Calculated properties

| formula | system | method | remark | result |
|---|---|---|---|---|
| H_i in a-In2O3 | 180-atom sample no. 2, Fermi level at the conduction band minimum, against ½H2 | r²SCAN | a learned potential made the glass; not checked against measurements | site-minimum formation energy, charge +1 -1.94 eV; energy of formation at the most favourable site (charge -1, only the hydride included at -1) 1.17 eV |
| vacant O site in amorphous In–Ga–Zn oxide (In:Ga:Zn = 1:3:6) | 154-atom sample no. 4, Fermi level at the conduction band minimum, against ½O2 | HSE06 (relaxed in HSE06) | a learned potential made the glass; not checked against measurements | site-minimum formation energy, charge 0 2.54 eV |
| O-vacancy defect in an a-Ga-Zn-O film composition of Ga:Zn = 1:1 (atomic) | mean over samples, Fermi level at the conduction band minimum, against ½O2 | r²SCAN | a learned potential made the glass; not checked against measurements | site-minimum formation energy, charge +2 2.76 eV; site-minimum formation energy, charge 0 3.08 eV |
| O-vacancy defect in amorphous Ga2O3 | 180-atom sample no. 7, Fermi level at the conduction band minimum, against ½O2 | HISS | a learned potential made the glass; not checked against measurements | site-minimum formation energy, charge +2 4.49 eV |